Computed values

adsorbed Al(acac)(CH3) on ruthenium (0001), acac: acetylacetonate; rev-vdW-DF2; d(Al_ads–Ru_surf), shortest: 2.67 Å; d(C_ads–Ru_surf), shortest: 2.23 Å; d(O_ads–Ru_surf), shortest: 2.12 Å; d(Al–C) in the adsorbate: 1.96 Å; longest C–C bond in the adsorbed species: 1.52 Å; maximum Al–O bond distance in the adsorbate: 1.85 Å
AlH2(Me-amd) adsorbed on Al-terminated RuAl(100), Me-amd: N,N'-dimethylacetamidinate; rev-vdW-DF2; d(Al_ads–Ru_surf), shortest: 2.51 Å; shortest bond from adsorbate Al to surface Al: 2.53 Å; d(N_ads–Al_surf), shortest: 2.07 Å; d(H_ads–Al_surf), shortest: 1.82 Å; d(Al–N) in the adsorbate: 1.90 Å; maximum C–N bond distance in the adsorbate: 1.47 Å